First-principles data

Calculations on Y4BiAsO4 (Cmmm, No. 65) with HSE06 hybrid DFT yield a calculated electronic band gap of 0.00 eV.
With PET-OMat-S (machine-learned potential), we obtain for NbOsAs (F-43m) a lowest zone-center optical phonon frequency (negative if imaginary) of 181.7 cm-1, an orientation-averaged phonon thermal conductivity at 300 K of 21.92 W/m·K and a directionally averaged lattice thermal conductivity at 300 K without isotope scattering of 22.12 W/m·K.
With r2SCAN meta-GGA, we obtain for KF2 (I4/mmm) a frequency of the highest optical mode at Γ in the computed cell of 432.8 cm-1.
With r2SCAN meta-GGA, we obtain for CsNCO (R3m) an electron effective mass of 0.61 m₀.
With HSE06 hybrid DFT, we obtain for B2 CoFe (Pm-3m, No. 221) (remark: without LO-TO splitting) a highest Γ-point phonon frequency of 275 cm-1.
With WC, we obtain for La5ScIn2N2 (I4/mmm) a density of states within about 0.2 eV of the Fermi energy of 0.576 states/eV per atom.
Calculations on Be4Se3O (Amm2, No. 38) with r2SCAN meta-GGA yield an average volume per atom of 14.9 Å3/atom.
With PET-MAD-S 1.6 (machine-learned potential), we obtain for Mg2ScAl3O8 (R-3m) an orientation-averaged phonon thermal conductivity at 300 K of 25.59 W/m·K, a lattice thermal conductivity perpendicular to the c axis at 300 K of 22.02 W/m·K, a c-axis phonon thermal conductivity κph at T = 300 K of 32.72 W/m·K and a directionally averaged lattice thermal conductivity at 300 K without isotope scattering of 25.82 W/m·K.
Calculations on BaSrAg2S2Se (Cm, No. 8) (at 2 GPa) with GGA-PBEsol yield an average volume per atom of 24.8 Å3/atom.
With MACE-MPA-0 (machine-learned potential), we obtain for NbCo5 (Cmmm, No. 65) a bulk modulus B of 205 GPa.
With rVV10, we obtain for Pd3TeS2Se3 (P3m1, No. 156) a C33 of 65.83 GPa, a C44 of 17.00 GPa and a polycrystalline Poisson's ratio ν (Hill average) of 0.334.
With r2SCAN meta-GGA, we obtain for In2C3N6 (C2/m, No. 12) a ρ_calc of 4.557 g cm⁻³, an average nearest-neighbor distance of 1.391 Å, a lattice parameter a of 13.60 Å, a lattice constant b of 3.619 Å, a c of 5.178 Å and a lattice angle β of the conventional cell of 90.22 degrees.